First-principles data

DMATMS/Ru(10-10) adsorption system with a bare substrate surface, coverage 1.09 per nm², intact
functional: vdW-DF2
remark: the same calculation in r2SCAN+rVV10 missed its lab check; at best metastable, as a reacted form is lower in r2SCAN+rVV10
adsorption energy, defined as E(adsorbate/surface) − E(surface) − E(free adsorbate): -1.02 eV